DFT results

formula & theory & remark & result \\
\hline
P hopping along Si³⁺-O-Si⁴⁺ at a Si(110)/SiO2 interface, model C (across 5: Si-O-Si 132°) & PET-MAD (a learned potential) & - & defect formation energy E_form, taking the atom in crystalline silicon as the reference 3.23 eV; reaction energy ΔE for the diffusion step 0.355 eV \\
substitutional Ga on Si site 1 of plane 3, with 4 Si nearest neighbors, in sample 22 of an amorphous Ti₀.₅₀Si₀.₅₀ contact to Si & DFT-r2SCAN & - & ΔV on dopant incorporation 1.33 Å3; energy retained once the dopant has been removed 0.00069 eV; magnitude of the residual volume change ΔV_res after dopant removal 0.11 Å3 \\
substitutional aluminum impurity at the amorphous-Ti₀.₆₂Si₀.₃₈-on-Si contact (sample 1, atomic plane 2, Si site 3, first shell of 1 Ti and 4 Si) & a tunnelling model on HSE06+SOC & - & log₁₀ of contact resistivity ρc in Ω-cm² -8.99 \\
S for Si in plane 2 (site 1, with 2 Ge and 2 Si as neighbours) at a contact of amorphous Ti0.50(Si,Ge)0.50 on Si0.5Ge0.5, sample 12 & PET-MAD (a learned potential, unrelaxed) & - & energy change on segregation from the bulk -0.724 eV \\
Σ3(111) iridium grain boundary with hydrogen segregated to interstitial site 1 & PET-MAD (a learned potential, grain ang: 18, relaxed ang: 12) & - & ΔE_seg per defect -0.275 eV; specific grain-boundary energy -0.64 J m-2; excess volume 0.530 Å \\
O/V(110) adsorption system & HSE06 (our DFT code) & - & O adsorption energy at 1/4 ML coverage -5.73 eV; ΔΦ at 1/4 ML -0.40 eV \\
O-covered Rh(111) under a strain of +5% & PET-MAD (a learned potential) & - & O adsorption energy at 1/4 ML coverage -3.33 eV; adsorption energy of oxygen on increasing the coverage from 1/4 to 1/2 ML -2.72 eV; differential O adsorption energy from 1/2 to 1 ML -1.99 eV; ω⊥ of adsorbed O at θ = 1/4 ML 450 cm-1 \\
oxygen on Ni(111) at +5% strain & BEEF-vdW (Quantum ESPRESSO) & may be unconverged & ΔΦ at 1/4 ML 0.66 eV \\